Calculated properties

| Compound | Space group | System | Theory | Result |
|---|---|---|---|---|
| monoclinic Cu$_2$HgSnSe$_2$Te$_2$ | C2, #5 | - | r2SCAN+SOC | density of states within about 0.4 eV of the Fermi level 0.100 states/eV per atom |
| tetragonal Zr$_2$Ti$_3$WC$_6$ | P4/mmm, #123 | - | GAM | density of states within about 0.4 eV of the Fermi level 0.297 states/eV per atom |
| orthorhombic Sc$_2$AgGa$_3$ | Pmm2, #25 | - | BEEF-vdW | density of states within about 0.4 eV of the Fermi level 0.558 states/eV per atom |
| tetragonal RuPdSi | P4/nmm, #129 | - | AM05 | density of states within about 0.4 eV of the Fermi level 0.948 states/eV per atom |
| tetragonal CuNi$_2$Si | I4/mcm, #140 | with the lattice vectors of PtNi$_2$Si | HSE06 | density of states within about 0.4 eV of the Fermi level 0.313 states/eV per atom |
| orthorhombic NbPtSi | Pnma, #62 | with the lattice vectors of HfPtSi | r2SCAN | density of states within about 0.4 eV of the Fermi level 0.549 states/eV per atom |
| orthorhombic CrCu$_5$ | Cmmm, #65 | - | WC | density of states within about 0.4 eV of the Fermi level 0.419 states/eV per atom; largest spin moment on one atom 3.435 μB |
| tetragonal CrC$_4$ | P4/mnc, #128 | - | PBEsol+SOC | density of states within about 0.4 eV of the Fermi level 0.361 states/eV per atom; largest spin moment on one atom 2.391 μB; largest orbital moment on one atom, in size 0.031 μB |